DFT results

1. amorphous HfO₂ film surface with an areal OH density of 6.7/nm², H2O adsorbed on a full inhibitor layer of 2,2,6,6-tetramethyl-3,5-heptanedione (enol) (bound by Hthd + OH* → C11H19O2* + H2O; 1.7 per nm²), 1.19 nm² cell: transition-state theory on ωB97M-V//r2SCAN+rVV10 (remark: r2SCAN+rVV10 missed its lab check on layers' densities and losses; one patch of a glass that a learned potential made) Arrhenius activation energy of molecular desorption (250 °C) 1.06 eV, log10 of the rate constant of molecular desorption in s⁻¹ (150 °C) 4.2, log10 of the rate constant of molecular desorption in s⁻¹ (250 °C) 6.6, log10 of the rate constant of molecular desorption in s⁻¹ (350 °C) 8.3, log10 of the rate constant of molecular desorption in s⁻¹ (450 °C) 9.4